Simulation summary

formula & space group & method & result \\
\hline
Sr2MnPt3As4 & P-4m2 & r²SCAN & minimum Pt–As interatomic distance 2.52 Å; minimum Mn–As interatomic distance 2.62 Å; minimum Sr–As interatomic distance 3.34 Å \\
HfTa2Nb2 & R-3m & r²SCAN & reflectivity (450 nm) 45 %; reflectivity (550 nm) 43 %; reflectivity (633 nm) 60 %; reflectivity (650 nm) 65 % \\
Cu2IrO5 & C2/c & HSE & calculated E_g^dir 0.68 eV \\
CdMo6S8 & R-3 & r²SCAN & interband ε_2 averaged over 800–2500 nm 6.5 \\